First-principles data

At the RPBE level, an isolated Nb adatom at the A-type step (square microfacet) of Ni(111) (remark: the adatom is metastable, as it's lower once it enters or rearranges the surface) shows a minimum Ni distance at the step's foot of 2.36 angstrom, an AIM atomic charge at the step's foot of 0.92 e and a magnitude of the Hirshfeld spin moment at the step's foot of 0.33 μ_B.